Calculated properties

compound, system, theory, remark, result
perovskite SrTiO3 supercell of 4 formula units with 1 Ti replaced by Y and another 1 by Ta, "lowest arrangement found, stress-free, space group P1, pseudocubic axes a ≤ b ≤ c", r2SCAN+rVV10, "this method missed its lab check; the cell is polar, so this may be a frozen ferroelectric's response; omits the quantum motion that keeps real SrTiO3 non-polar", soft-mode frequency (E ∥ a) 69 1/cm; soft phonon frequency for polarization along b 163 1/cm; frequency of the c-polarised soft phonon 90 1/cm; fractional soft-mode contribution to ε_ion along a 0.34; soft-mode share of the b-axis lattice permittivity 0.13; soft-mode fraction of the ionic dielectric constant along c 0.14
N_O defect in a-In-Zn-O (In/Zn = 1/3), "at an O site originally bonded to In at 2.08 Å, In at 2.11 Å, Zn at 2.15 Å, In at 2.35 Å", DFT (r2SCAN), "a learned potential made the glass; not checked against measurements, and a related check on crystals missed; a single hole may be bound too weakly; one site in one model", (0/+) level's depth below the conduction band minimum -0.55 eV; (-/0) level's depth below the conduction band minimum -0.08 eV; (0/+) level relative to the valence band maximum 1.56 eV; (-/0) level relative to the valence band maximum 1.09 eV
a-InGaZnO4 at a low density of 4.75 g/cm³, "In atom (neighbours O at 2.08, 2.10, 2.11, 2.12 and 2.27 Å; nearest metal Zn at 3.00 Å), defect-free, quenched sample 8", r2SCAN ΔSCF, not checked against measurements; a learned potential made the glass, core-electron binding energy shift ΔCEBE of In 3d from the In mean in the defect-free film -0.13 eV
gas-phase dissociative ionization e⁻ + MoCl(PMe3) → Mo(PMe3)⁺ + Cl + 2 e⁻, -, r2SCAN-D4//ωB97X-D3(BJ), not checked against measurements, thermochemical onset at 0 K 10.01 eV